First-principles data

Task: estimate the r2SCAN meta-GGA result for the fcc Ir(111) – a-TaN – fcc Ir(111) junction, a-TaN melt-quenched and about 20 Å thick (lowest-energy sample out of 3 small ones, listed bottom-up, close-packed directions aligned, the two leads aligned) (remark: a learned potential made the glass).
Answer: average Bader charge of Ta atoms in the interlayer 1.82 e and average Bader charge of N atoms in the interlayer -1.67 e

Task: estimate the r2SCAN meta-GGA result for the bcc Mo(110) / about 5 Å of melt-quenched TaN / bcc Mo(110) junction (the lowest in energy of 3 small samples, listed from the bottom up, close-packed rows parallel) (remark: a learned potential made the glass; the film has reacted with the leads).
Answer: average Bader charge of Ta atoms in the interlayer 1.40 e and average Bader charge of N atoms in the interlayer -1.66 e

Q: What does r2SCAN meta-GGA give for the Si-terminated fluorite NiSi2(111) / about 10 Å of melt-quenched TaN / Si-terminated fluorite NiSi2(111) junction (lowest total energy among 3 small samples, order bottom to top, close-packed directions parallel, twinned leads) (remark: a learned potential made the glass)?
A: The average Bader charge of Ta atoms in the interlayer is 1.77 e and the average Bader charge of N atoms in the interlayer is -1.69 e.